Calculated properties

Within HSE06 + spin-orbit coupling, electron carriers in BaCa$_{2}$Ti$_{2}$H$_{14}$ (I4/mmm, no. 139) is found to have a maximum PF/τ at 300 K of 3.7 ×10¹⁰ W/(m K² s), a maximum PF/τ at 600 K of 9.4 ×10¹⁰ W/(m K² s) and a maximum PF/τ at 900 K of 15 ×10¹⁰ W/(m K² s).

Within r2SCAN + spin-orbit coupling, electron carriers in BaAg$_{2}$TiSe$_{3}$S (P1, no. 1) (remark: The undoped crystal's own electrons and holes change the coefficient by 10 μV/K or more up to 10¹⁸ per cm³ at 600 K and up to 10¹⁹ at 900 K, and the second set's often at heavier doping and lower temperature too. Those values, of which some even have their sign reversed, hang on the gap, and on giving electrons and holes the same relaxation time. r2SCAN usually makes a gap too narrow. HSE06 gives these bands a gap of 1.33 eV) is found to have a maximum PF/τ at 300 K of 7.3 ×10¹⁰ W/(m K² s), a maximum PF/τ at 600 K of 19 ×10¹⁰ W/(m K² s) and a maximum PF/τ at 900 K of 26 ×10¹⁰ W/(m K² s).

Within r2SCAN + spin-orbit coupling, holes in InTeSe$_{3}$ (P2$_{1}$/m, no. 11) (remark: The undoped crystal's own electrons and holes change the coefficient by 10 μV/K or more up to 10²¹ per cm³ at 300 K, up to 10²¹ at 600 K and up to 10²¹ at 900 K, and the second set's often at heavier doping and lower temperature too. Those values hang on the overlap, and on giving electrons and holes the same relaxation time. r2SCAN can close a real gap. HSE06 gives these bands no gap) is found to have a Seebeck coefficient at 300 K and a carrier concentration of 1e+18 cm⁻³ of 4 uV/K, a Seebeck coefficient at 300 K and a carrier concentration of 1e+19 cm⁻³ of 4 uV/K, a Seebeck coefficient at 300 K and a carrier concentration of 1e+20 cm⁻³ of 7 uV/K and a Seebeck coefficient at 300 K and a carrier concentration of 1e+21 cm⁻³ of 21 uV/K.

delta-TaON (at 300 K) was studied in DFT-r2SCAN, where its wavenumber below which modes carry 50% of the heat in a polycrystal with 100 nm grains equals 115 cm-1 and its wavenumber below which modes carry 90% of the heat in a polycrystal with 100 nm grains equals 261 cm-1.